Simulation summary

When interstitial O in wurtzite GaN (space group P63mc) (charge -2, C3v symmetry, local vibrational mode: the 2nd highest of 3 found about its light atoms, in a phonon gap) is calculated with DFT (r2SCAN), the mode kinetic energy fraction on the 3rd-largest contributor of 3 nearby N atoms is 0.02 and the angle of the mode eigenvector to the crystallographic c axis at the defect's oxygen atom is 8 deg.